Simulation summary

At the r²SCAN+rVV10 level, RbNaPa2Se6 (rubidium sodium protactinium selenide) (space group P-31m) shows a formation energy of -1.54 eV atom⁻¹. At the r²SCAN+U+rVV10 level, Pb2Mn3O8 (lead manganese oxide) (space group C2/m) shows a formation energy of -1.72 eV atom⁻¹. According to r²SCAN+rVV10, AgSn3SbTe5 (space group R3m) has a formation energy of -0.20 eV atom⁻¹. According to PBE, YScCu4Si4 (space group P4/mmm) has a formation energy of -0.55 eV atom⁻¹. At the HSEsol level, In4SnTeBr4 (space group P-4m2) shows a formation energy of -0.59 eV atom⁻¹. According to r2SCAN, double perovskite La2MgSnO6 has a formation energy of -3.08 eV atom⁻¹. According to r²SCAN+U, FeO (iron oxide) (space group I4_1md) has a formation energy of -1.20 eV atom⁻¹. In experiments on FeO (NaCl type, Fm-3m), the formation enthalpy is -266 kJ/mol. According to r²SCAN+U, TlMoF4 (thallium molybdenum fluoride) (space group P4/mmm) has a formation energy of -2.47 eV atom⁻¹. According to r2SCAN, PbMn4Fe3O12 (lead manganese iron oxide) (space group Im-3) has a formation energy of -1.74 eV atom⁻¹. According to r²SCAN+U, Lu2BiInO6 (lutetium bismuth indium oxide) (space group R3) has a formation energy of -2.74 eV atom⁻¹. According to r2SCAN, K4Y3U2S10 (potassium yttrium uranium sulfide) (space group R-3m) has a formation energy of -2.04 eV atom⁻¹. According to r²SCAN+U+rVV10, FeBrCl (space group Pmn21) has a formation energy of -0.99 eV atom⁻¹. At the PBE level, Li2SO4·H2O (space group P2_1) shows a formation energy of -1.64 eV atom⁻¹. As measured, it has a formation enthalpy of -414.8 kcal/mol for Li2SO4(H2O) (298 K). According to r²SCAN+rVV10, CsCrCl2F (space group I4/mcm) has a formation energy of -2.21 eV atom⁻¹. According to r²SCAN+U, VO2F (space group P3_2) has a formation energy of -2.47 eV atom⁻¹. According to r²SCAN+rVV10, Bi2InTe3Cl3 (space group R-3) has a formation energy of -0.77 eV atom⁻¹. According to PBE, SnTaS2 (tin tantalum sulfide) (space group P6_3/mmc) has a formation energy of -0.86 eV atom⁻¹. At the r²SCAN+rVV10 level, Sr2CuO2Br2 (space group I4/mmm) shows a formation energy of -2.23 eV atom⁻¹. According to r2SCAN, RbNaFe2O4 (rubidium sodium iron oxide) (space group Pc) has a formation energy of -1.75 eV atom⁻¹. At the r2SCAN level, KZn3InO5 (potassium zinc indium oxide) (space group P2_1/m) shows a formation energy of -1.65 eV atom⁻¹. At the r2SCAN level, CoMnS2 (cobalt manganese sulfide) (space group Pmc2_1) shows a formation energy of -0.79 eV atom⁻¹. At the r2SCAN level, Li2MgPt3O8 (lithium magnesium platinum oxide) (space group R-3m) shows a formation energy of -1.38 eV atom⁻¹. According to HSEsol, Ga2TeS2 (space group I4_1md) has a formation energy of -0.68 eV atom⁻¹. According to HSEsol, Li2HgBr4 (lithium mercury bromide) (space group I-4) has a formation energy of -1.20 eV atom⁻¹. According to r²SCAN+rVV10, TlLuZrS6 (thallium lutetium zirconium sulfide) (space group Pmmm) has a formation energy of -1.35 eV atom⁻¹. At the r2SCAN level, YbUTa3Ge4 (ytterbium uranium tantalum germanide) (space group P2_1) (no spin) shows a formation energy of -0.46 eV atom⁻¹. According to r2SCAN, the La-Ru-Cd compound La2Ru2Cd (space group P4/mbm) has a formation energy of -0.16 eV atom⁻¹. At the PBE level, Mg2Si (magnesium silicide) (space group Cmmm) shows a formation energy of 0.06 eV atom⁻¹. In the lab, Mg2Si (cubic, Fm-3m) shows a formation enthalpy of -0.2197 eV/atom. At the r²SCAN+U level, CrVWO6 (space group P42nm) shows a formation energy of -2.37 eV atom⁻¹. At the PBE level, Dy2Ir2In (space group P4/mbm) shows a formation energy of -0.68 eV atom⁻¹. At the r2SCAN level, the Cs-In-Bi compound Cs2InBi (space group R3) shows a formation energy of -0.46 eV atom⁻¹. According to r2SCAN, Mg4VO5 (magnesium vanadium oxide) (space group Immm) has a formation energy of -2.82 eV atom⁻¹.